Simulation summary

| crystal | space group | system | functional | CH3 adsorption energy at an anion site [eV] |
|---|---|---|---|---|
| PbCe2ThGe4O16 | C2, #5 | (010) face, on: anion | r2SCAN | -0.71 |
| Na3LiNiSn4O12 | P2/m, #10 | (001) face, on: anion | r2SCAN | -0.07 |